[LDA on r²SCAN+rVV10 geometries] freestanding (100)-oriented nonpolar Pbcn Hf0.5Zr0.5O2 thin film with a thickness of 6 cation layers, 2 H2O adsorbed on each side of the slab per 30 Å² cell, Hf and Zr on alternating planes, indexed to a 4.9 × 5.7 × 5.2 Å bulk cell (remark: not checked against measurements): energy relative to the bulk monoclinic (P21/c) phase and free H2O at 0 K = 81.5 meV per cation, energy of the crystal that it was cut from relative to the bulk monoclinic (P21/c) phase = 194.4 meV per cation
[one-shot HSE06 on r²SCAN+rVV10 orbitals and geometries] a free-standing (001) film of 6 cation layers cut from monoclinic (P21/c) ZrO2, with 1 H2O taken up on each face per 27 Å² cell (remark: not checked against measurements): energy relative to the bulk monoclinic (P21/c) phase and free H2O at 0 K = 113.5 meV per cation